First-principles data

formula; functional; remark; result
stack of two TiTe3 monolayers; r2SCAN+rVV10; this method failed a lab check: work of separation; energy per unit area required to separate the layers 0.406 J/m^2
F-43m InAs(110) on F-43m YNiSb(110); r2SCAN+rVV10; -; "work per unit area to separate the interface into two free surfaces 1.79 J/m^2; shortest interatomic distance across the interface 2.47 angstrom; interfacial dipole energy 0.73 eV"